First-principles data

Compound & Space group & Method & Electronic density of states near the Fermi level (within about 0.2 eV) [states/eV per atom] & ⟨v$_F$⟩ [10⁵ m/s] \\
\hline
Nb$_3$W & Immm & GGA-PBEsol & 1.030 & 5.018 \\